{"compound": "RuTe2", "space_group": "Pa-3", "method": "r2SCAN, Reuss's bound at 300 K", "Reuss bulk modulus at 300 K by r2SCAN [GPa]": 115.8}
{"compound": "FePr2LiO6", "space_group": "P2_1/c", "method": "r2SCAN meta-GGA", "remark": "4f moments left out", "largest atomic moment [μB]": 2.38, "magnetisation [T]": 0.00, "lead of parallel spins over the best other order [meV per magnetic atom]": -11}
{"compound": "LiBi3S5", "space_group": "P-1", "method": "r2SCAN+rVV10", "formation energy [eV per atom]": -0.61}
{"compound": "GaCu2La3O9", "space_group": "P-3c1", "method": "r2SCAN+U", "bulk modulus [GPa]": 175}